Calculated properties

crystal	case	method	remark	surface energy γ (mean of both faces, relative to the crystal and free HCl at 0 K) [J m-2]	E_form from bulk monoclinic P21/c and free molecular HCl at 0 K [meV per cation]	energy of the parent bulk crystal relative to the bulk monoclinic (P21/c) phase [meV per cation]	binding energy per adsorbed HCl relative to the pristine film (negative for favorable binding) [eV]
freestanding HfO2 membrane with (100) faces and 6 cation layers, derived from the polar oIII polymorph (Pca2_1)	polar along c, each face carrying 1 HCl per 25 Å² surface cell	LDA on r2SCAN+rVV10 geometries	not checked against measurements	0.56	195.6	48.6	-2.133